Computed values

r2SCAN shifted to the HSE06 gap gives BaBiAtO6 (P312) a static refractive index n(0) of 2.11, a clamped-ion dielectric permittivity ε(∞) of 4.47, a n(589 nm) of 2.22, a long-wavelength Δn of 0.156, a birefringence at a wavelength of 589 nm of 0.204 and a V<sub>d</sub> of 12.
r2SCAN shifted to the HSE06 gap gives Ba3NbF10 (Cmcm) a static refractive index n(0) of 1.58, a clamped-ion dielectric permittivity ε(∞) of 2.48, a n(589 nm) of 1.59, a long-wavelength Δn of 0.013, a birefringence at a wavelength of 589 nm of 0.014 and a V<sub>d</sub> of 78.
r2SCAN+U shifted to the HSE06 gap gives VOF<sub>2</sub> (P2<sub>1</sub>/c, monoclinic) a static refractive index n(0) of 1.79, a clamped-ion dielectric permittivity ε(∞) of 3.21, a n(589 nm) of 1.83, a long-wavelength Δn of 0.469, a birefringence at a wavelength of 589 nm of 0.508 and a V<sub>d</sub> of 31.
In experiments on H3B3O6 (Pnma), the refractive index is 1.378 (orthorhombic, HBO2-III, at 589 nm, least principal value). r2SCAN+rVV10 shifted to the HSE06 gap gives orthorhombic metaboric acid (H<sub>3</sub>B<sub>3</sub>O<sub>6</sub>) a static refractive index n(0) of 1.51, a clamped-ion dielectric permittivity ε(∞) of 2.27, a n(589 nm) of 1.52, a long-wavelength Δn of 0.135, a birefringence at a wavelength of 589 nm of 0.138 and a V<sub>d</sub> of 87.
r2SCAN+rVV10 shifted to the HSE06 gap gives Li<sub>3</sub>Tl<sub>3</sub>MgCl<sub>8</sub> (lithium thallium magnesium chloride) (R-3m, rhombohedral) a static refractive index n(0) of 1.93, a clamped-ion dielectric permittivity ε(∞) of 3.71, a n(589 nm) of 1.99, a long-wavelength Δn of 0.087, a birefringence at a wavelength of 589 nm of 0.093 and a V<sub>d</sub> of 21.
r2SCAN+rVV10 shifted to the HSE06 gap gives Na3Pb2PaSe6 (C2/m) a static refractive index n(0) of 2.62, a clamped-ion dielectric permittivity ε(∞) of 6.86, a n(589 nm) of 2.86, a long-wavelength Δn of 0.245, a birefringence at a wavelength of 589 nm of 0.352 and a direct absorption edge (α = 1 μm⁻¹) of 2.66 eV.
r2SCAN+U shifted to the HSE06 gap gives MnSn(PO<sub>4</sub>)<sub>2</sub> (P2<sub>1</sub>/m, monoclinic) a static refractive index n(0) of 1.70, a clamped-ion dielectric permittivity ε(∞) of 2.89, a n(589 nm) of 1.72, a long-wavelength Δn of 0.017, a birefringence at a wavelength of 589 nm of 0.017 and a V<sub>d</sub> of 46.
r2SCAN+U shifted to the HSE06 gap gives Ag<sub>3</sub>FeF<sub>7</sub> (silver iron fluoride) (Cm, monoclinic) a static refractive index n(0) of 2.25, a clamped-ion dielectric permittivity ε(∞) of 5.06, a n(589 nm) of 1.21, a long-wavelength Δn of 1.035, a birefringence at a wavelength of 589 nm of 1.209 and a direct absorption edge (α = 1 μm⁻¹) of 1.00 eV.
r2SCAN shifted to the HSE06 gap gives K2PaTaO6 (P4mm) a static refractive index n(0) of 1.95, a clamped-ion dielectric permittivity ε(∞) of 3.80, a n(589 nm) of 1.99, a long-wavelength Δn of 0.012, a birefringence at a wavelength of 589 nm of 0.016 and a V<sub>d</sub> of 35.
r2SCAN+rVV10 shifted to the HSE06 gap gives Rb<sub>2</sub>Na<sub>2</sub>P<sub>2</sub>Se<sub>6</sub> (C2/m, monoclinic) a static refractive index n(0) of 2.11, a clamped-ion dielectric permittivity ε(∞) of 4.44, a n(589 nm) of 2.21, a long-wavelength Δn of 0.174, a birefringence at a wavelength of 589 nm of 0.204 and a V<sub>d</sub> of 14.
r2SCAN+rVV10 shifted to the HSE06 gap predicts that KAcSeS (R3m) has a static refractive index n(0) of 2.12, a clamped-ion dielectric permittivity ε(∞) of 4.51, a n(589 nm) of 2.22, a long-wavelength Δn of 0.097, a birefringence at a wavelength of 589 nm of 0.120 and a V<sub>d</sub> of 15.
r2SCAN shifted to the HSE06 gap gives Gd<sub>4</sub>O<sub>4</sub>Se<sub>3</sub> (Amm2, orthorhombic) a static refractive index n(0) of 2.72, a clamped-ion dielectric permittivity ε(∞) of 7.38, a n(589 nm) of 3.35, a long-wavelength Δn of 1.129, a birefringence at a wavelength of 589 nm of 2.372 and a direct absorption edge (α = 1 μm⁻¹) of 2.32 eV.
r2SCAN+rVV10 shifted to the HSE06 gap predicts that MgGeI<sub>4</sub> (C2/m, monoclinic) has a static refractive index n(0) of 2.43, a clamped-ion dielectric permittivity ε(∞) of 5.89, a n(589 nm) of 2.61, a long-wavelength Δn of 0.100, a birefringence at a wavelength of 589 nm of 0.150 and a V<sub>d</sub> of 9.6.
r2SCAN+U shifted to the HSE06 gap gives ZnMnP<sub>2</sub>O<sub>7</sub> (P-1, triclinic) a static refractive index n(0) of 1.70, a clamped-ion dielectric permittivity ε(∞) of 2.89, a n(589 nm) of 1.71, a long-wavelength Δn of 0.025, a birefringence at a wavelength of 589 nm of 0.025 and a V<sub>d</sub> of 70.
r2SCAN shifted to the HSE06 gap + SOC predicts that BiAl2Te4 (P4/nnc) has a static refractive index n(0) of 3.20, a clamped-ion dielectric permittivity ε(∞) of 10.3, a n(589 nm) of 3.30, a long-wavelength Δn of 0.352, a birefringence at a wavelength of 589 nm of 0.151 and a direct absorption edge (α = 1 μm⁻¹) of 1.54 eV.
r2SCAN+rVV10 shifted to the HSE06 gap gives Cs<sub>2</sub>SrCaAs<sub>2</sub> (cesium strontium calcium arsenide) (P-4m2, tetragonal) a static refractive index n(0) of 2.40, a clamped-ion dielectric permittivity ε(∞) of 5.77, a n(589 nm) of 2.77, a long-wavelength Δn of 0.019, a birefringence at a wavelength of 589 nm of 0.030 and a direct absorption edge (α = 1 μm⁻¹) of 2.32 eV.
r2SCAN+U+rVV10 shifted to the HSE06 gap gives Cs<sub>2</sub>RbMoBr<sub>6</sub> (cesium rubidium molybdenum bromide) (Fm-3m, cubic) a static refractive index n(0) of 1.81, a clamped-ion dielectric permittivity ε(∞) of 3.26, a n(589 nm) of 1.86, a V<sub>d</sub> of 22, a direct absorption edge (α = 1 μm⁻¹) of 4.33 eV and a calculated E<sub>onset</sub> − E<sub>g</sub> of 0.81 eV.
r2SCAN+rVV10 shifted to the HSE06 gap gives CsScSe<sub>4</sub> (cesium scandium selenide) (P4/nbm, tetragonal) a static refractive index n(0) of 2.75, a clamped-ion dielectric permittivity ε(∞) of 7.58, a n(589 nm) of 3.21, a long-wavelength Δn of 0.623, a birefringence at a wavelength of 589 nm of 1.000 and a direct absorption edge (α = 1 μm⁻¹) of 2.26 eV.
r2SCAN shifted to the HSE06 gap gives Ca<sub>2</sub>GeS<sub>3</sub> (Immm, orthorhombic) a static refractive index n(0) of 2.77, a clamped-ion dielectric permittivity ε(∞) of 7.69, a n(589 nm) of 3.39, a long-wavelength Δn of 0.495, a birefringence at a wavelength of 589 nm of 1.539 and a direct absorption edge (α = 1 μm⁻¹) of 2.34 eV.
r2SCAN+rVV10 shifted to the HSE06 gap gives Sr<sub>2</sub>SnTe<sub>2</sub>S<sub>2</sub> (P2<sub>1</sub>/m, monoclinic) a static refractive index n(0) of 2.66, a clamped-ion dielectric permittivity ε(∞) of 7.09, a n(589 nm) of 3.41, a long-wavelength Δn of 0.506, a birefringence at a wavelength of 589 nm of 1.977 and a direct absorption edge (α = 1 μm⁻¹) of 1.63 eV.
r2SCAN+rVV10 shifted to the HSE06 gap predicts that C18H10Cl2N4O4 (P-1) has a static refractive index n(0) of 1.81, a clamped-ion dielectric permittivity ε(∞) of 3.27, a n(589 nm) of 1.85, a long-wavelength Δn of 0.296, a birefringence at a wavelength of 589 nm of 0.335 and a V<sub>d</sub> of 25.
r2SCAN shifted to the HSE06 gap gives Sr<sub>4</sub>Al<sub>6</sub>O<sub>12</sub>(SO<sub>4</sub>) (I-43m, cubic) a static refractive index n(0) of 1.55, a clamped-ion dielectric permittivity ε(∞) of 2.41, a n(589 nm) of 1.56, a V<sub>d</sub> of 65, a direct absorption edge (α = 1 μm⁻¹) of 6.63 eV and a calculated E<sub>onset</sub> − E<sub>g</sub> of 0.92 eV.
r2SCAN+rVV10 shifted to the HSE06 gap gives CsZnGaBr<sub>4</sub> (cesium zinc gallium bromide) (P2<sub>1</sub>/m, monoclinic) a static refractive index n(0) of 1.94, a clamped-ion dielectric permittivity ε(∞) of 3.77, a n(589 nm) of 2.00, a long-wavelength Δn of 0.055, a birefringence at a wavelength of 589 nm of 0.067 and a V<sub>d</sub> of 20.
r2SCAN shifted to the HSE06 gap predicts that Na<sub>3</sub>PbF<sub>6</sub> (sodium lead fluoride) (R3, rhombohedral) has a static refractive index n(0) of 1.65, a clamped-ion dielectric permittivity ε(∞) of 2.74, a n(589 nm) of 1.38, a long-wavelength Δn of 0.086, a birefringence at a wavelength of 589 nm of 0.187 and a direct absorption edge (α = 1 μm⁻¹) of 1.57 eV.
r2SCAN shifted to the HSE06 gap gives K<sub>2</sub>BrClF<sub>8</sub> (Immm, orthorhombic) a static refractive index n(0) of 1.65, a clamped-ion dielectric permittivity ε(∞) of 2.74, a n(589 nm) of 1.68, a long-wavelength Δn of 0.405, a birefringence at a wavelength of 589 nm of 0.438 and a V<sub>d</sub> of 33.
r2SCAN shifted to the HSE06 gap predicts that TlLu<sub>2</sub>F<sub>7</sub> (thallium lutetium fluoride) (Cmmm, orthorhombic) has a static refractive index n(0) of 1.59, a clamped-ion dielectric permittivity ε(∞) of 2.53, a n(589 nm) of 1.61, a long-wavelength Δn of 0.008, a birefringence at a wavelength of 589 nm of 0.008 and a V<sub>d</sub> of 58.
r2SCAN shifted to the HSE06 gap predicts that KZnCO3F (P-6c2, hexagonal) has a static refractive index n(0) of 1.56, a clamped-ion dielectric permittivity ε(∞) of 2.44, a n(589 nm) of 1.57, a long-wavelength Δn of 0.115, a birefringence at a wavelength of 589 nm of 0.121 and a V<sub>d</sub> of 71.
r2SCAN+rVV10 shifted to the HSE06 gap predicts that RuC<sub>4</sub>O<sub>4</sub>F<sub>6</sub> (P-1, triclinic) has a static refractive index n(0) of 1.71, a clamped-ion dielectric permittivity ε(∞) of 2.94, a n(589 nm) of 1.81, a long-wavelength Δn of 0.345, a birefringence at a wavelength of 589 nm of 0.520 and a direct absorption edge (α = 1 μm⁻¹) of 2.21 eV.
r2SCAN+rVV10 shifted to the HSE06 gap gives Tl<sub>3</sub>YSc<sub>2</sub>Se<sub>6</sub> (thallium yttrium scandium selenide) (C2/m, monoclinic) a static refractive index n(0) of 2.86, a clamped-ion dielectric permittivity ε(∞) of 8.19, a n(589 nm) of 3.22, a long-wavelength Δn of 0.143, a birefringence at a wavelength of 589 nm of 0.240 and a direct absorption edge (α = 1 μm⁻¹) of 2.33 eV.
r2SCAN shifted to the HSE06 gap + SOC predicts that RaPb<sub>2</sub>(CO<sub>3</sub>)<sub>2</sub>F<sub>2</sub> (R-3m, rhombohedral) has a static refractive index n(0) of 1.93, a clamped-ion dielectric permittivity ε(∞) of 3.73, a n(589 nm) of 1.98, a long-wavelength Δn of 0.196, a birefringence at a wavelength of 589 nm of 0.220 and a V<sub>d</sub> of 28.
r2SCAN+U+rVV10 shifted to the HSE06 gap predicts that (NH<sub>4</sub>)<sub>2</sub>MoCl<sub>6</sub> (C2/m, monoclinic) has a static refractive index n(0) of 1.95, a clamped-ion dielectric permittivity ε(∞) of 3.82, a n(589 nm) of 2.15, a long-wavelength Δn of 0.143, a birefringence at a wavelength of 589 nm of 0.349 and a direct absorption edge (α = 1 μm⁻¹) of 2.21 eV.
r2SCAN+rVV10 shifted to the HSE06 gap predicts that MnInAlTe4 (I-4) has a static refractive index n(0) of 2.72, a clamped-ion dielectric permittivity ε(∞) of 7.38, a n(589 nm) of 3.10, a long-wavelength Δn of 0.003, a birefringence at a wavelength of 589 nm of 0.045 and a direct absorption edge (α = 1 μm⁻¹) of 2.23 eV.